Calculated properties

[r²SCAN] V_O near the a-Al2O3/a-InGaZn4O7 interface, 1.4 Å into the amorphous InGaZn4O7 from interface 2, total charge +1, reaction: H in the O vacancy → the vacancy + H on a nearby anion (remark: one path at one site in one model; the products have a lower arrangement; not checked against measurements): activation energy of the reverse reaction = 0.77 eV, energy change of the reaction (products minus reactants) = 0.92 eV
[LAK on r²SCAN geometries] amorphous indium gallium zinc oxide with an atomic ratio of In:Ga:Zn = 5:1:6, O atom (bonded to 2 In and 2 Zn; 2.53 Å from the defect) at an O vacancy holding one H (charge +1; as H on metal; the missing O was bonded to 2 In and 2 Zn; nearest metals Zn at 2.0 Å, In at 2.2 Å, Zn at 2.2 Å, In at 2.3 Å and Ga at 3.7 Å) (remark: such values missed their lab check; a learned potential made the glass; the sign means little, as η is near 1): oxygen-17 quadrupolar coupling C_Q = -2.30 MHz
[r²SCAN] zincblende GaAs [F-43m], N_i center: shortest N–As bond length, q = +1 = 1.76 angstrom, shortest N–As bond length, q = 0 = 1.80 angstrom, shortest N–As bond length, q = -1 = 1.83 angstrom
[RPBE ΔSCF on r²SCAN+rVV10 geometries] bare Pnma-NiSi(010) (shortest cell edge along b), C atom (bonded to H, 2 C and Ni; one of 8 alike) of intact adsorbed NiCp2, adsorption density 0.89 nm⁻² (remark: not checked against measurements; the thin slab distorts; the surface is metastable, as it has a lower form; partly dissociated, with a bond stretched by over 18%; the hole is probably overscreened in this small cell; a charge-transfer final state, so the main line may lie higher): shift in C 1s core ionisation energy (binding energy plus adsorbate-free surface work function) relative to carbon attached to 4 H in CH4 gas = -1.65 eV
[HSE06 on r²SCAN geometries] amorphous InGaZnO4 of low density (4.75 g/cm³), In atom (neighbours O at 2.04, 2.11, 2.15, 2.20, 2.27 and 2.56 Å; nearest metal Ga at 2.98 Å; 4.57 Å from the defect) at an O vacancy (charge +1; the missing O was bonded to 3 In; nearest metals In at 2.0 Å, In at 2.2 Å, In at 2.3 Å, Ga at 3.3 Å and Ga at 3.7 Å) (remark: a learned potential made the glass; this form is never the stable one in HSE06): s-channel spin population in the atom's projector augmented-wave sphere = 0.003 electrons, n_p↑ − n_p↓ within the atomic PAW sphere = 0.001 electrons, net spin of d character in the atom's projector augmented-wave sphere = 0.000 electrons
[HSE06 on r²SCAN geometries] amorphous indium gallium zinc oxide with an atomic ratio of In:Ga:Zn = 4:1:1, Ga atom (neighbours O at 1.82, 1.83 and 1.88 Å; nearest metal Ga at 2.98 Å; 2.65 Å from the defect) with the most spin in its sphere at an O vacancy holding one H (charge 0; as H on metal; the missing O was bonded to 3 In and 1 Ga; nearest metals In at 2.1 Å, In at 2.4 Å, Ga at 2.6 Å, In at 3.0 Å and In at 3.0 Å) (remark: a learned potential made the glass; this form is never the stable one in HSE06): s-channel spin population in the atom's projector augmented-wave sphere = 0.096 electrons, n_p↑ − n_p↓ within the atomic PAW sphere = 0.118 electrons, net spin of d character in the atom's projector augmented-wave sphere = 0.009 electrons
[optB88-vdW on rev-vdW-DF2 geometries] clean W(110), ordered monolayer of the phosphonic acid C4H11O3P (R-PO(OH)2 → RPO3H* + ½ H2, R = butyl), 4.72 × 10¹⁴ molecules/cm², 1 per cell (remark: not checked against measurements): grafting energy per molecule from the vapour onto the ungrafted surface (favourable when negative) = -3.31 eV
[r²SCAN] interstitially incorporated N2 molecule in amorphous gallium-zinc oxide (Ga:Zn molar ratio of 1:1), void-adjacent site where it sits as molecular N2 in charge state 0, neither N bonded to a metal, E_F at the CBM, relative to N2 gas (remark: a learned potential made the glass; not checked against measurements; without dispersion; one site in one model): defect formation energy E^f[X^q] for q = 0 = 0.68 eV
[HSE06 ΔSCF on r²SCAN+rVV10 geometries] OH-terminated α-cristobalite SiO2(101) bearing 4.9 single Si–OH groups per square nanometer, surface O atom (bonded to Si, and to Mo of the adsorbate; 0.3 Å below the adsorbate-free surface's top heavy atom) beside the adsorbed product of the step O-Mo(NtBu)2(NMe2)* + H → O-Mo(NtBu)2* + HNMe2 (earlier: Mo(NtBu)2(NMe2)2 binds at O-H and loses NMe2 as HNMe2), adsorption density 0.61 nm⁻² (remark: its lab check passed, but had no case like this; the product may have lower forms): O 1s BE (vs. E_vac of the adsorbate-free surface, one-point calibration to experiment) = 536.52 eV, O 1s binding energy shift relative to the substrate peak = -1.43 eV
[ωB97M-V/SMD//B3LYP-D4] aqueous cleavage of the Si-Si bond of Si(OH)-Si under the dimer of a nine-atom cage cut from Si(100) and capped with H (a cluster model of silicon) by F⁻, extra explicit waters: 3, etchant: 1 M, mechanism: associative (remark: this method missed its lab check): G(reactant complex) − G(separated reactants) at 25 °C = 17.5 kJ/mol, first transition-state free energy referenced to the reactants at infinite separation (silicon–fluorine bond formation, 25 °C) = 34.0 kJ/mol, Gibbs free energy of the first intermediate (adduct) relative to the separated reactants at 25 °C = 24.3 kJ/mol, free energy of the second transition state (Si–Si bond breaking) with respect to the isolated reactants at 25 °C = 48.1 kJ/mol, Gibbs free energy of the second intermediate (bond cleaved, new group on the central atom) relative to the separated reactants at 25 °C = 44.2 kJ/mol, ΔG‡ for H transfer via TS3 measured from the separated reactants at 25 °C = 48.7 kJ/mol
[r²SCAN+rVV10] Ru(0001)-p(2×2)-O (θ = 1/4, hcp sites), surface Ru atom (bonded to 9 Ru, and to N of the adsorbate; 1.2 Å below the adsorbate-free surface's top heavy atom) beside intact adsorbed N2H4, adsorption density 0.99 nm⁻²: minimum bond distance r_min(Ru–Ru) = 2.59 angstrom, largest bonded Ru–Ru distance = 2.72 angstrom, ruthenium–nitrogen bond distance to the adsorbate = 2.18 angstrom
[rev-vdW-DF2//r²SCAN+rVV10] Si(100)-(2×1) passivated with one F per dimer atom (two per dimer), etch step (*Si)2(*SiF)Si• + C2F6(g) → (*Si)2(*SiF)SiF + CF3(CF2)(g) (the dangling bond taking F from C2F6), 1.18 nm^2 surface supercell (remark: not checked against measurements): pre-reaction adsorption energy, negative for a bound state = -0.24 eV, energy of reaction between the separated reactants and the separated products = -0.33 eV, energy of the adsorbed product state with respect to the separated reactants = -0.54 eV, desorption energy of the product molecule = 0.21 eV